How well do first-principles methods describe SrMoO3 (Pm-3m)?

Formation energy
- expt.: -306 kcal/mol, or -2.65 eV/atom (formation enthalpy, 298 K)
- calculated, DFT (LDA): -2.797 eV/atom

Density
- expt.: 6.127 g/cm³ (cubic perovskite, theoretical density)
- expt.: 6.12 g/cm³ (perovskite, from unit-cell volume)
- calculated, DFT (LDA): 6.4 g/cm³

Shear modulus
- expt.: 70 GPa (cubic perovskite)
- calculated, DFT (LDA): 90 GPa